crystal & symmetry & case & method & remark & result \\
\hline
monoclinic Pt$_{5}$Cu$_{3}$Al$_{2}$ & C2/m, no. 12 & Zn-on-Pt substitution (Zn$_{\mathrm{Pt}}$) (next to 2 Al, 4 Cu and 6 Pt), 20% Zn & r2SCAN+SOC & - & density of states within about 0.4 eV of the Fermi level 0.448 states/eV per atom \\
trigonal Ag$_{5}$Pb$_{2}$O$_{6}$ & P$\bar{3}$1m, no. 162 & neutral interstitial N (N$_{\mathrm{i}}$), 26-atom cell & r2SCAN+SOC & - & density of states within about 0.4 eV of the Fermi level 0.141 states/eV per atom \\
hcp Ag & P6$_{3}$/mmc, no. 194 & - & PBEsol & doubtful & density of states within about 0.4 eV of the Fermi level 0.282 states/eV per atom \\
cubic KSc$_{3}$VP$_{4}$ & P$\bar{4}$3m, no. 215 & neutral K vacancy (Vac$_{\mathrm{K}}$), 36-atom cell & revPBE & doubtful & density of states within about 0.4 eV of the Fermi level 0.913 states/eV per atom \\
Ag2CuSn & Pmm2 & Au substituting for Cu, 25% Au & PBEsol & - & density of states within about 0.4 eV of the Fermi level 0.258 states/eV per atom \\
orthorhombic HfZr$_{2}$MoB$_{8}$ & Pmmm, no. 47 & Ta-on-Zr substitution (Ta$_{\mathrm{Zr}}$) (site 2 of 2), 12.5% Ta & optB88-vdW & - & density of states within about 0.4 eV of the Fermi level 0.249 states/eV per atom \\
tetragonal Te & P4/mmm, no. 123 & - & r2SCAN+D3(BJ) & - & density of states within about 0.4 eV of the Fermi level 0.546 states/eV per atom \\
monoclinic Sn$_{2}$PbSi$_{3}$Ge$_{6}$ & Cm, no. 8 & - & BLYP & - & density of states within about 0.4 eV of the Fermi level 0.069 states/eV per atom \\
orthorhombic Ga$_{6}$SbBi$_{5}$ & Pmm2, no. 25 & - & LDA & - & density of states within about 0.4 eV of the Fermi level 0.109 states/eV per atom \\
hexagonal W$_{2}$AlN & P6$_{3}$/mmc, no. 194 & neutral W vacancy (V$_{\mathrm{W}}$), 32-atom cell & optB88-vdW & - & density of states within about 0.4 eV of the Fermi level 0.561 states/eV per atom \\
TaMoS2Se2 & P-6m2 & W substituting for Mo, 1 in 4 & LDA & - & density of states within about 0.4 eV of the Fermi level 0.372 states/eV per atom \\
WN & P63/mmc & - & r2SCAN & - & density of states within about 0.4 eV of the Fermi level 0.311 states/eV per atom \\
Ni2B & I4/mcm & - & rSCAN & - & density of states within about 0.4 eV of the Fermi level 0.615 states/eV per atom \\
tetragonal Ba$_{2}$TiRuO$_{6}$ & P4/mmm, no. 123 & - & r2SCAN & - & density of states within about 0.4 eV of the Fermi level 0.389 states/eV per atom; shear modulus (Hill average) 108.9 GPa; Young's modulus (Hill average) 272.9 GPa; elastic constant C11 320.8 GPa; elastic constant C12 97.80 GPa; elastic constant C13 122.1 GPa \\
C11b MoGe$_{2}$ & - & - & PBE & - & density of states within about 0.4 eV of the Fermi level 0.269 states/eV per atom \\
monoclinic Nb$_{2}$TiC$_{3}$ & C2/m, no. 12 & Si-on-C substitution (Si$_{\mathrm{C}}$) (site 1 of 2), 1 in 15 & PBE & - & density of states within about 0.4 eV of the Fermi level 0.344 states/eV per atom \\